| formula | space group | measured | method | energy of formation [eV per atom] |
|---|---|---|---|---|
| ScHfAsP | R3m | - | r2SCAN+rVV10 | -1.50 |
| Mg2SiO4 | Fd-3m, cubic | formation enthalpy = -513.3 kcal/mol (spinel, 298 K) | r²SCAN | -3.04 |
| CsTa26S4 | P4/mmm, tetragonal | - | r²SCAN | -0.30 |
| Y8GeSi7 | C2 | - | r²SCAN | -0.91 |
| Ca23PbW7PoO48 | P-1 | - | r2SCANh | -2.89 |
| wurtz-stannite Ag2CdSiS4 | - | - | HSE | -0.58 |
| Ba5V3O13 | P63/m | - | r2SCAN+U | -2.97 |
| Au8WTcSb6F48 | P-1, triclinic | - | r2SCAN+rVV10 | -1.99 |